Simulation summary

[HSE06 hybrid DFT] InAl5As3Sb3 in P3m1: computed widest gap near the Fermi level = 1.006 eV, computed gap between filled and empty levels = 1.006 eV
[MS0] Zr2Ge in No. 157, point defect V_Zr⁰ (11-fold site), 27-atom cell: density of states within about 0.4 eV of the Fermi level = 0.768 states/eV per atom
[DFT (PBEsol)] PtZrSi2 in No. 63, point defect Ga_Si (3-fold site), 1 in 36: density of states within about 0.4 eV of the Fermi level = 0.259 states/eV per atom
[optB86b-vdW] In2SnBr2I2 in C2/m, (110) surface, 12.4 Å film (remark: doubtful: it includes the strain energy of another functional's geometry): surface energy = 0.24 J/m²
[HSE12s] NiAgAl3 in R3m, (11-20) surface, 4.2 Å film (remark: doubtful: it includes the strain energy of another functional's geometry): surface energy = 1.15 J/m²
[DFT-LDA] AlGaMg3N4 in No. 9, point defect Co_Al, 1 in 4 (remark: doubtful: it includes the strain energy of another functional's geometry): substitution energy = 4.62 eV
[OFR2] Au2Pd8Te in No. 12: density of states within about 0.4 eV of the Fermi level = 0.903 states/eV per atom
[HSE06 hybrid DFT] L11 CuPt in No. 166, point defect Mo_Pt, 1 in 16: density of states within about 0.4 eV of the Fermi level = 0.375 states/eV per atom
[DFT (PBEsol)] ZrYP2 in No. 166, (11-20)-oriented surface, 13.3 Å film: density of states within about 0.2 eV of the Fermi level = 0.447 states/eV per atom
[DSH] BiTaO4 in P-1, Fe substituting for Ta (site 2 of 2), 12.5% Fe: computed gap between filled and empty levels = 1.623 eV, net spin moment of the cell = 3 μB, largest spin moment on one atom = 3.644 μB
[SevenNet-0+D3(BJ) (machine-learned potential)] TeSeF in No. 2 (remark: doubtful: it relaxed to a cell whose proportions differ from the given one's by over 8%): bulk modulus = 23 GPa
[HSE06 hybrid DFT] Zn4S2SeTe in No. 6, under -2.4% of biaxial strain in the (001) plane ({10-10} on the underlying hexagonal axes): computed widest gap near the Fermi level = 1.627 eV, computed gap between filled and empty levels = 1.627 eV
[PET-MAD-S 1.6 (machine-learned potential)] PtPdCaGe2 in No. 129, (100)-oriented surface, 8.6 Å film: surface energy = 0.99 J/m²
[r2SCAN meta-GGA] SnNiRhLaSb in No. 67, point defect Bi_Sb, 1 in 6: substitution energy = 0.98 eV
[PBEsol+DMFT] V4PdS8 in I-4m2, neutral S vacancy (3-fold site), 26-atom cell: largest lasting moment of a d shell in the paramagnet = 0.743 μB, largest instantaneous moment of a d shell = 1.938 μB
[HSE06 hybrid DFT] SnZrScC in No. 164, point defect V_Sn⁰, 32-atom cell: density of states within about 0.4 eV of the Fermi level = 0.355 states/eV per atom
[r²SCAN+SOC] Mo6W3V2Nb in No. 65, (010)-oriented surface, 14.0 Å film: density of states within about 0.2 eV of the Fermi level = 0.763 states/eV per atom
[r²SCAN+SOC] PdTa in No. 129, point defect In_Pd, 1 in 16: substitution energy = 1.29 eV
[HSE06 hybrid DFT] SrHOI in No. 12, point defect Br_I, 25% Br: lattice constant b = 4.366 Å, lattice constant c = 7.558 Å, mean distance from the doped site to its 2 nearest neighbours = 3.234 Å
[r2SCAN meta-GGA] CdNaSb in No. 129: computed widest gap near the Fermi level = 0.453 eV, computed gap between filled and empty levels = 0.453 eV
[r2SCAN meta-GGA] SrYSb in I4/mmm, P substituting for Sb, 25% P: density of states within about 0.4 eV of the Fermi level = 0.918 states/eV per atom
[r2SCAN meta-GGA] Rh2ScSi2 in No. 139, (100)-oriented surface, 5.9 Å film: mean distance to the nearest neighbour = 2.454 Å, distance between the film's outermost nuclei = 4.129 Å, shortest distance between two atoms = 2.324 Å
[r2SCAN meta-GGA] infinite-layer CuSrO2, point defect Al_Cu, 12.5% Al: lattice constant a = 3.918 Å, lattice constant c = 3.435 Å, mean distance from the doped site to its 4 nearest neighbours = 1.842 Å, change in volume per atom = 0.236 %
[r2SCAN meta-GGA] AlCr6P in No. 200, point defect Bi_P, 1 in 4: substitution energy = 4.52 eV
[SCAN] MgSiPAs in Cc, (010) surface, 12.4 Å film: electron affinity = 4.25 eV
[r2SCAN meta-GGA] AuSrF4 in No. 140, point defect O_F, 1 in 16: density of states within about 0.4 eV of the Fermi level = 0.344 states/eV per atom
[HSE06 hybrid DFT] Ca2Pd3Au in R-3m, neutral Au-on-Pd antisite, 24-atom cell: density of states within about 0.4 eV of the Fermi level = 0.300 states/eV per atom
[HSE06 hybrid DFT] Hf5C4N in No. 71, (010)-oriented surface, 4.6 Å film: work function = 2.65 eV
[r²SCAN+D3(BJ)] Ga3InSe3S in No. 6: mean spacing of the layers = 8.096 Å
[r2SCAN meta-GGA] strontium copper tungstate (Sr2CuWO6) in No. 87, (100)-oriented surface, 10.7 Å film: mean distance to the nearest neighbour = 1.978 Å, distance between the film's outermost nuclei = 10.96 Å, shortest distance between two atoms = 1.750 Å
[PBEsol+DMFT] SrTa2Nb2O6 in P4/mmm, neutral O vacancy (4-fold site), 33-atom cell: largest lasting moment of a d shell in the paramagnet = 0.037 μB, largest instantaneous moment of a d shell = 1.635 μB
[r2SCAN meta-GGA] potassium niobate (KNbO3) in No. 6, point defect Zr_K, 1 in 6 (remark: doubtful: the moment doesn't fit the electron count, so bands are partly filled on this k-mesh): net spin moment of the cell = 0.666 μB, largest spin moment on one atom = 0.118 μB